## In-Zn-O in the amorphous phase (In:Zn at. ratio 1:1), 11 O atoms (those within 4 Å of the defect) at an O vacancy (charge 0; the missing O was bonded to 2 In and 1 Zn; nearest metals In at 1.7 Å, Zn at 2.0 Å, In at 2.2 Å, In at 3.1 Å and Zn at 3.8 Å)
r2SCAN meta-GGA results
remark: not checked against measurements; a learned potential made the glass
mean O 1s binding energy shift in the initial-state approximation, relative to the same atoms without the defect: 0.02 eV

## amorphous In-Ga-Zn oxide (In:Ga:Zn = 2:2:1), 12 O atoms (those within 4 Å of the defect) at interstitial H (charge -1; as H on metal; nearest metals Zn at 1.6 Å, In at 2.3 Å, In at 2.6 Å, Ga at 3.4 Å and In at 3.6 Å)
r2SCAN meta-GGA results
remark: not checked against measurements; a learned potential made the glass; usually not the lowest form at this charge; without the cell's charged background, about 0.2 eV higher per unit of positive charge
mean O 1s binding energy shift in the initial-state approximation, relative to the same atoms without the defect: -0.04 eV

## Ga-Zn-O in the amorphous phase (Ga:Zn at. ratio 2:1), 13 non-hydroxyl O atoms (those within 4 Å of the defect) at interstitial H (charge +1; as a hydroxyl; nearest metals Ga at 2.2 Å, Ga at 2.3 Å, Ga at 2.6 Å, Ga at 2.8 Å and Ga at 3.4 Å)
r2SCAN meta-GGA results
remark: not checked against measurements; a learned potential made the glass; without the cell's charged background, about 0.2 eV higher per unit of positive charge
mean O 1s binding energy shift in the initial-state approximation, relative to the same atoms without the defect: 0.08 eV

## amorphous InGaZnO4 (cooled at 3 K/ps), 13 O atoms (those within 4 Å of the defect) at an O vacancy (charge 0; the missing O was bonded to 2 Ga and 1 Zn; nearest metals Ga at 1.4 Å, Zn at 1.4 Å, Ga at 2.1 Å, Zn at 3.5 Å and Zn at 3.6 Å)
r2SCAN meta-GGA results
remark: not checked against measurements; a learned potential made the glass
mean O 1s binding energy shift in the initial-state approximation, relative to the same atoms without the defect: -0.14 eV

## Ga-Zn-O in the amorphous phase (Ga:Zn at. ratio 1:5), 11 O atoms (those within 4 Å of the defect) at an O vacancy (charge 0; the missing O was bonded to 1 Ga and 2 Zn; nearest metals Ga at 1.6 Å, Zn at 1.6 Å, Zn at 1.7 Å, Zn at 3.2 Å and Ga at 3.3 Å)
r2SCAN meta-GGA results
remark: not checked against measurements; a learned potential made the glass
mean O 1s binding energy shift in the initial-state approximation, relative to the same atoms without the defect: 0.01 eV

## a-In–Ga–Zn–O with cation ratio In:Ga:Zn = 1:3:6, 13 non-hydroxyl O atoms (those within 4 Å of the defect) at interstitial H (charge -1; as a hydroxyl; nearest metals Ga at 2.4 Å, Zn at 2.6 Å, In at 2.7 Å, In at 2.7 Å and Zn at 3.0 Å)
r2SCAN meta-GGA results
remark: not checked against measurements; a learned potential made the glass; metals trap two of the electrons, and in HSE06 such forms are almost never as stable as charge +1; without the cell's charged background, about 0.2 eV higher per unit of positive charge
mean O 1s binding energy shift in the initial-state approximation, relative to the same atoms without the defect: 0.00 eV

## In-Zn-O in the amorphous phase (In:Zn at. ratio 1:3), 81 O atoms, defect-free, quenched sample 1
r2SCAN meta-GGA results
remark: not checked against measurements; a learned potential made the glass
mean initial-state 1s binding energy of the 19 O atoms bound to 2 In and 2 Zn minus that of all O atoms: 0.09 eV
mean initial-state 1s binding energy of the 5 O atoms bound to 3 In and 1 Zn minus that of all O atoms: -0.08 eV
mean initial-state 1s binding energy of the 32 O atoms bound to 1 In and 3 Zn minus that of all O atoms: 0.03 eV
site-averaged O 1s binding energy shift ΔE$_{B}$ neglecting final-state effects for the 3 atoms with a first coordination shell of 3 Zn, relative to the overall O average: -0.49 eV
site-averaged O 1s binding energy shift ΔE$_{B}$ neglecting final-state effects for the 16 atoms with a first coordination shell of 4 Zn, relative to the overall O average: 0.04 eV

## amorphous In2O3, 20 O atoms (those within 4 Å of the defect) at an O vacancy holding two H (charge 0; as two H on metals; the missing O was bonded to 4 In; nearest metals In at 2.0 Å, In at 2.2 Å, In at 2.3 Å, In at 2.6 Å and In at 3.7 Å)
r2SCAN meta-GGA results
remark: not checked against measurements; a learned potential made the glass
mean O 1s binding energy shift in the initial-state approximation, relative to the same atoms without the defect: 0.05 eV

## TiN(001)/monoclinic HfO$_{2}$(010)/TiN(001) capacitor with excess oxygen (7.5 atoms/nm²), model's 50 O atoms bonded to four Hf in the monoclinic HfO2(010) in a stack
PBEsol on r2SCAN geometries results
remark: atoms' shifts narrowly missed their lab check; one small model of the interface; the shift's zero is unsure by a few tenths of an eV
initial-state ⟨ΔBE⟩ of O 1s vs. the monoclinic HfO$_{2}$(010) average at 3–5.5 Å from the metal: 0.23 eV
lowest oxygen 1s binding-energy shift excluding final-state screening, referred to the average photoemission line in monoclinic-phase HfO$_{2}$(010) between 3 and 5.5 Å from the metal: -0.08 eV
O 1s initial-state CLS, maximum (ref. mean line in m-HfO$_{2}$(010), 3–5.5 Å from metal): 0.36 eV

## orthorhombic HfO$_{2}$(100) slab supported on non-crystalline SiO$_{2}$, model's 42 O atoms bonded to four Hf in the orthorhombic HfO2 in a stack
PBEsol on HSE06 geometries results
remark: atoms' shifts narrowly missed their lab check; one small model of the interface
mean initial-state O 1s binding-energy shift (relative to the mean line inside the orthorhombic HfO2): 0.17 eV
lowest initial-state O 1s binding-energy shift (relative to the mean line inside the orthorhombic HfO2): -0.30 eV
highest initial-state O 1s binding-energy shift (relative to the mean line inside the orthorhombic HfO2): 0.51 eV

## a-In–Ga–Zn–O with cation ratio In:Ga:Zn = 3:2:1, 17 non-hydroxyl O atoms (those within 4 Å of the defect) at an O vacancy holding two H (charge +2; as one H on metal and a hydroxyl; the missing O was bonded to 2 In and 1 Zn; nearest metals In at 1.9 Å, Zn at 2.3 Å, In at 2.6 Å, Ga at 2.9 Å and Ga at 3.3 Å)
r2SCAN meta-GGA results
remark: not checked against measurements; a learned potential made the glass; without the cell's charged background, about 0.2 eV higher per unit of positive charge
mean O 1s binding energy shift in the initial-state approximation, relative to the same atoms without the defect: 0.25 eV

## amorphous In-Ga-Zn oxide (In:Ga:Zn = 1:1:2), 12 non-hydroxyl O atoms (those within 4 Å of the defect) at interstitial H (charge +1; as a hydroxyl; nearest metals Ga at 2.4 Å, Zn at 2.5 Å, Ga at 3.2 Å, In at 3.3 Å and In at 3.6 Å)
r2SCAN meta-GGA results
remark: not checked against measurements; a learned potential made the glass; without the cell's charged background, about 0.2 eV higher per unit of positive charge
mean O 1s binding energy shift in the initial-state approximation, relative to the same atoms without the defect: 0.09 eV

## In-Zn-O in the amorphous phase (In:Zn at. ratio 1:5), 11 O atoms (those within 4 Å of the defect) at interstitial H (charge -1; as H on metal; nearest metals Zn at 1.6 Å, Zn at 1.7 Å, Zn at 2.7 Å, Zn at 2.7 Å and Zn at 2.8 Å)
r2SCAN meta-GGA results
remark: not checked against measurements; a learned potential made the glass; usually not the lowest form at this charge; without the cell's charged background, about 0.2 eV higher per unit of positive charge
mean O 1s binding energy shift in the initial-state approximation, relative to the same atoms without the defect: -0.13 eV

## amorphous In-Ga-Zn oxide (In:Ga:Zn = 4:2:3), 12 non-hydroxyl O atoms (those within 4 Å of the defect) at interstitial H (charge +1; as a hydroxyl; nearest metals Zn at 2.3 Å, Zn at 2.6 Å, Zn at 2.7 Å, In at 2.8 Å and In at 2.8 Å)
r2SCAN meta-GGA results
remark: not checked against measurements; a learned potential made the glass; without the cell's charged background, about 0.2 eV higher per unit of positive charge
mean O 1s binding energy shift in the initial-state approximation, relative to the same atoms without the defect: 0.14 eV

## a-In–Ga–Zn–O with cation ratio In:Ga:Zn = 2:1:1, 12 O atoms (those within 4 Å of the defect) at an O vacancy holding one H (charge -1; as H on metal; the missing O was bonded to 1 In and 2 Ga; nearest metals Ga at 1.9 Å, In at 2.0 Å, Ga at 2.7 Å, Zn at 3.1 Å and Zn at 3.3 Å)
r2SCAN meta-GGA results
remark: not checked against measurements; a learned potential made the glass; it may ionize in a larger cell; metals trap two of the electrons, and in HSE06 such forms are almost never as stable as charge +1; without the cell's charged background, about 0.2 eV higher per unit of positive charge
mean O 1s binding energy shift in the initial-state approximation, relative to the same atoms without the defect: 0.00 eV

## amorphous In-Ga-Zn oxide (In:Ga:Zn = 1:1:4), 10 O atoms (those within 4 Å of the defect) at interstitial H (charge -1; as H on metal; nearest metals Zn at 1.6 Å, Zn at 2.0 Å, Zn at 2.5 Å, Zn at 2.7 Å and Zn at 3.1 Å)
r2SCAN meta-GGA results
remark: not checked against measurements; a learned potential made the glass; usually not the lowest form at this charge; without the cell's charged background, about 0.2 eV higher per unit of positive charge
mean O 1s binding energy shift in the initial-state approximation, relative to the same atoms without the defect: -0.16 eV

## a-In–Ga–Zn–O with cation ratio In:Ga:Zn = 2:1:3, 11 O atoms (those within 4 Å of the defect) at an O vacancy holding one H (charge +1; as H on metal; the missing O was bonded to 2 In, 1 Ga and 1 Zn; nearest metals In at 2.1 Å, In at 2.3 Å, Ga at 2.3 Å, Zn at 3.0 Å and Zn at 3.4 Å)
r2SCAN meta-GGA results
remark: not checked against measurements; a learned potential made the glass; without the cell's charged background, about 0.2 eV higher per unit of positive charge
mean O 1s binding energy shift in the initial-state approximation, relative to the same atoms without the defect: 0.10 eV

## Hf0.5Zr0.5O2/SiO2 on Si(001), model's 22 O atoms bonded to two Si in the amorphous SiO2 on the channel's lower face in a stack
PBEsol on HSE06 geometries results
remark: atoms' shifts narrowly missed their lab check; one small model of the interface; includes this model's interface dipole
average initial-state O 1s core-level shift relative to the mean binding energy inside the amorphous SiO$_{2}$ on the top surface of the channel: 0.06 eV
min. initial-state O 1s CLS w.r.t. the average BE within a-SiO$_{2}$ on the upper channel face: -0.56 eV
max ΔBE_initial(O 1s) vs. the interior average of a-SiO$_{2}$ on the upper channel surface: 0.72 eV

## In-Ga-O in the amorphous phase (In:Ga at. ratio 1:2), 12 O atoms (those within 4 Å of the defect) at interstitial H (charge -1; as H on metal; nearest metals Ga at 1.5 Å, In at 3.0 Å, In at 3.0 Å, Ga at 3.1 Å and Ga at 3.2 Å)
r2SCAN meta-GGA results
remark: not checked against measurements; a learned potential made the glass; usually not the lowest form at this charge; without the cell's charged background, about 0.2 eV higher per unit of positive charge
mean O 1s binding energy shift in the initial-state approximation, relative to the same atoms without the defect: -0.03 eV

## a-In–Ga–Zn–O with cation ratio In:Ga:Zn = 1:3:2, 11 O atoms (those within 4 Å of the defect) at an O vacancy (charge 0; the missing O was bonded to 2 Ga and 1 Zn; nearest metals Ga at 1.5 Å, Ga at 1.8 Å, Zn at 2.7 Å, Ga at 3.4 Å and Zn at 3.5 Å)
r2SCAN meta-GGA results
remark: not checked against measurements; a learned potential made the glass
mean O 1s binding energy shift in the initial-state approximation, relative to the same atoms without the defect: 0.15 eV

## Al2O3 on Si(001), model's 4 O atoms bonded to two Al in the amorphous Al2O3 in a stack
PBEsol on HSE06 geometries results
remark: atoms' shifts narrowly missed their lab check; one small model of the interface
average O 1s binding-energy shift in the initial-state approximation, referenced to the mean of the oxygen atoms inside the amorphous Al$_{2}$O$_{3}$: -1.28 eV
minimum O 1s binding energy shift without final-state screening, measured from the average line inside the amorphous Al$_{2}$O$_{3}$: -1.51 eV
max initial-state ΔE$_{B}$(O 1s) relative to the average E$_{B}$ inside the amorphous Al$_{2}$O$_{3}$: -0.90 eV

## a-SiO$_{2}$-coated a-InGaZnO$_{4}$ (model structure 2), model's 4 O atoms bonded to three Ga in the amorphous InGaZnO4 in a stack
PBEsol on HSE06 geometries results
remark: atoms' shifts narrowly missed their lab check; one small model of the interface
average O 1s binding-energy shift in the initial-state approximation, referenced to the mean of the oxygen atoms inside the amorphous InGaZnO$_{4}$: 0.02 eV
minimum O 1s binding energy shift without final-state screening, measured from the average line inside the amorphous InGaZnO$_{4}$: -0.13 eV
max initial-state ΔE$_{B}$(O 1s) relative to the average E$_{B}$ inside the amorphous InGaZnO$_{4}$: 0.16 eV

## Ga-Zn-O in the amorphous phase (Ga:Zn at. ratio 1:1), 12 O atoms (those within 4 Å of the defect) at an O vacancy holding one H (charge +1; as H on metal; the missing O was bonded to 2 Ga and 2 Zn; nearest metals Zn at 1.8 Å, Zn at 2.0 Å, Ga at 2.5 Å, Zn at 3.0 Å and Ga at 3.0 Å)
r2SCAN meta-GGA results
remark: not checked against measurements; a learned potential made the glass; without the cell's charged background, about 0.2 eV higher per unit of positive charge
mean O 1s binding energy shift in the initial-state approximation, relative to the same atoms without the defect: 0.04 eV

## a-In–Ga–Zn–O with cation ratio In:Ga:Zn = 3:1:1, 14 non-hydroxyl O atoms (those within 4 Å of the defect) at interstitial H (charge -1; as a hydroxyl; nearest metals Zn at 2.3 Å, Zn at 2.4 Å, Ga at 2.5 Å, Ga at 2.6 Å and In at 2.6 Å)
r2SCAN meta-GGA results
remark: not checked against measurements; a learned potential made the glass; it may ionize in a larger cell; metals trap two of the electrons, and in HSE06 such forms are almost never as stable as charge +1; without the cell's charged background, about 0.2 eV higher per unit of positive charge
mean O 1s binding energy shift in the initial-state approximation, relative to the same atoms without the defect: -0.11 eV

## amorphous In-Ga-Zn oxide (In:Ga:Zn = 3:1:2), 11 O atoms (those within 4 Å of the defect) at interstitial H (charge -1; as H on metal; nearest metals Zn at 1.7 Å, Ga at 1.8 Å, In at 2.6 Å, Ga at 3.2 Å and Zn at 3.2 Å)
r2SCAN meta-GGA results
remark: not checked against measurements; a learned potential made the glass; usually not the lowest form at this charge; without the cell's charged background, about 0.2 eV higher per unit of positive charge
mean O 1s binding energy shift in the initial-state approximation, relative to the same atoms without the defect: -0.26 eV

## Ti$_{3}$AlC(001)/monoclinic HfO$_{2}$(001)/Ti$_{3}$AlC(001), model's 51 O atoms bonded to four Hf in the monoclinic HfO2(001) in a stack
PBEsol on r2SCAN geometries results
remark: atoms' shifts narrowly missed their lab check; one small model of the interface; the stack's own moments are left out; the shift's zero is unsure by a few tenths of an eV
initial-state ⟨ΔBE⟩ of O 1s vs. the monoclinic HfO$_{2}$(001) average at 3–5.5 Å from the metal: 0.19 eV
lowest oxygen 1s binding-energy shift excluding final-state screening, referred to the average photoemission line in monoclinic-phase HfO$_{2}$(001) between 3 and 5.5 Å from the metal: -0.04 eV
O 1s initial-state CLS, maximum (ref. mean line in m-HfO$_{2}$(001), 3–5.5 Å from metal): 0.37 eV

## a-In–Ga–Zn–O with cation ratio In:Ga:Zn = 4:1:1, 13 O atoms (those within 4 Å of the defect) at an O vacancy (charge +2; the missing O was bonded to 3 In and 1 Zn; nearest metals In at 2.3 Å, In at 2.4 Å, In at 2.4 Å, Zn at 2.7 Å and Ga at 3.6 Å)
r2SCAN meta-GGA results
remark: not checked against measurements; a learned potential made the glass; includes a lasting rearrangement of the glass; without the cell's charged background, about 0.2 eV higher per unit of positive charge
mean O 1s binding energy shift in the initial-state approximation, relative to the same atoms without the defect: 0.14 eV

## In-Zn-O in the amorphous phase (In:Zn at. ratio 2:1), 11 non-hydroxyl O atoms (those within 4 Å of the defect) at interstitial H (charge -1; as a hydroxyl; nearest metals Zn at 2.5 Å, Zn at 2.6 Å, In at 2.6 Å, In at 2.6 Å and In at 2.8 Å)
r2SCAN meta-GGA results
remark: not checked against measurements; a learned potential made the glass; it may ionize in a larger cell; metals trap two of the electrons, and in HSE06 such forms are almost never as stable as charge +1; includes a lasting rearrangement of the glass; without the cell's charged background, about 0.2 eV higher per unit of positive charge
mean O 1s binding energy shift in the initial-state approximation, relative to the same atoms without the defect: -0.18 eV

## amorphous In-Zn oxide (In:Zn = 5:1), 13 non-hydroxyl O atoms (those within 4 Å of the defect) at interstitial H (charge +1; as a hydroxyl; nearest metals In at 2.6 Å, In at 2.7 Å, In at 2.7 Å, In at 2.8 Å and In at 3.0 Å)
r2SCAN meta-GGA results
remark: not checked against measurements; a learned potential made the glass; without the cell's charged background, about 0.2 eV higher per unit of positive charge
mean O 1s binding energy shift in the initial-state approximation, relative to the same atoms without the defect: 0.12 eV

## Ga-Zn-O in the amorphous phase (Ga:Zn at. ratio 5:1), 14 O atoms (those within 4 Å of the defect) at an O vacancy (charge 0; the missing O was bonded to 3 Ga; nearest metals Ga at 1.6 Å, Ga at 1.6 Å, Ga at 2.3 Å, Ga at 3.3 Å and Ga at 3.7 Å)
r2SCAN meta-GGA results
remark: not checked against measurements; a learned potential made the glass
mean O 1s binding energy shift in the initial-state approximation, relative to the same atoms without the defect: 0.03 eV

## a-Al$_{2}$O$_{3}$/a-InGaZn$_{4}$O$_{7}$ stack, model's 4 O atoms bonded to two Al and two Zn in the amorphous Al2O3 in a stack
PBEsol on HSE06 geometries results
remark: atoms' shifts narrowly missed their lab check; one small model of the interface; includes this model's interface dipole
average O 1s binding-energy shift in the initial-state approximation, referenced to the mean of the oxygen atoms inside the amorphous InGaZn$_{4}$O$_{7}$: -0.36 eV
minimum O 1s binding energy shift without final-state screening, measured from the average line inside the amorphous InGaZn$_{4}$O$_{7}$: -0.56 eV
max initial-state ΔE$_{B}$(O 1s) relative to the average E$_{B}$ inside the amorphous InGaZn$_{4}$O$_{7}$: 0.01 eV

## a-In–Ga–Zn–O with cation ratio In:Ga:Zn = 10:1:1, 11 non-hydroxyl O atoms (those within 4 Å of the defect) at interstitial H (charge +1; as a hydroxyl; nearest metals In at 2.6 Å, In at 2.7 Å, In at 2.8 Å, Ga at 3.0 Å and In at 3.2 Å)
r2SCAN meta-GGA results
remark: not checked against measurements; a learned potential made the glass; without the cell's charged background, about 0.2 eV higher per unit of positive charge
mean O 1s binding energy shift in the initial-state approximation, relative to the same atoms without the defect: 0.13 eV